Computed values

Q: What does LAK + Boltzmann transport with a constant mean free path give for Fe3C-type Pd3Si (r²SCAN meta-GGA geometry, axes labelled b, a, c from longest to shortest) (remark: not checked against measurements)?
A: The three-axis average of the transverse orbital MR at a field-mean free path product of 100 T nm is 3.2 %, the three-axis average of the transverse orbital MR at a field-mean free path product of 1000 T nm is 87 %, the orbital Δρ∥/ρ0 averaged over three axes at Bℓ = 100 T·nm is 2.0 % and the orbital Δρ∥/ρ0 averaged over three axes at Bℓ = 1000 T·nm is 30 %.